Cp2WH2 + TiCl4 → Cp2W(H)Cl + TiHCl3 exchange in the gas phase / ωB97X-D3(BJ) / length of the reacting W–H bond in the first reactant: 1.70 Å / W–H Mayer bond order in the first reactant (reacting bond): 0.90 / Hirshfeld partial charge on the W atom of the first reactant: 0.17 e / Ti–Cl bond length (reacting bond, second reactant): 2.16 Å / Mayer bond order (MBO) of the reactive Ti–Cl bond in the second reactant: 1.20 / Hirshfeld partial charge on the Ti atom of the second reactant: 0.42 e